Simulation summary

Formula, Space group, System, Theory, Remark, Result
PtPd2Cd, "P4/mmm, no. 123", -, DFT (r2SCAN), without LO-TO splitting, top optical phonon 198 cm-1
SrSnSSe, Pmm2, -, DFT (PBEsol), -, energy of formation -1.3 eV/atom
ordered GeS0.5Se1.5, "Cm, no. 8", (001)-plane biaxial strain: -3.6%, rVV10, -, calculated smallest direct gap 0.643 eV
YPdAg4, "R3m, no. 160", -, r2SCAN+SOC, -, energy of formation -0.3 eV/atom
As2SSe2, "C2/m, no. 12", -, vdW-DF2, without LO-TO splitting, top optical phonon 302 cm-1
Co2Zn2Si, "P-3m1, no. 164", -, DFT (r2SCAN), -, "resistivity times mean free path, ρλ (along c) 22.71 10⁻¹⁶ Ω m²"
ordered Mg0.4Cd0.2Zn0.4Te, "R3m, no. 160", -, hybrid DFT (HSE06), -, density 4.804 g/cm³; mean distance to the nearest neighbour 2.729 Å; lattice constant a 4.487 Å; lattice constant c 55.31 Å; mean distance from the Te site to its 4 nearest neighbours 2.755 Å
Pt2Si, "I4/mmm, no. 139", (100)-plane biaxial strain: -2.4%, HSE12, without LO-TO splitting, top optical phonon 366 cm-1
MoCo, "Pmma, no. 51", -, MACE-MPA-0 (machine-learned potential), -, energy of formation 0.0 eV/atom
SrScAu2Ga2, "P-3m1, no. 164", -, DFT (r2SCAN), -, volume 22 Å³/atom
Cd3HgO4, Pm-3m, -, DFT (PBEsol), -, density of states within about 0.4 eV of the Fermi level 0.108 states/eV per atom; highest zone-centre vibration of the computed cell 361.7 cm⁻¹; energy of mixing from CdO and HgO in the Fm-3m structure 3.602 meV/atom
Sc3NiPt2, "P-3m1, no. 164", -, DFT (PBEsol), -, energy of formation -1.0 eV/atom
Pb3MoO6, "R-3, no. 148", -, DFT (LDA), doubtful: it includes the strain energy of another functional's geometry, energy of formation -1.8 eV/atom
Hf2O, P42/mnm, -, DFT (PBEsol), -, calculated band gap 0.0 eV
Ti8PbGe3, "Imm2, no. 44", -, DFT (r2SCAN), -, density 6.804 g/cm³; mean distance to the nearest neighbour 2.631 Å; lattice constant a 4.568 Å; lattice constant b 10.88 Å; lattice constant c 7.933 Å; mean distance from Ge to its 11 nearest neighbours 2.817 Å
SrSbAs, P3m1, -, SevenNet-l3i5 (machine-learned potential), doubtful, lowest optical phonon at the zone centre (negative if imaginary) 28.82 cm⁻¹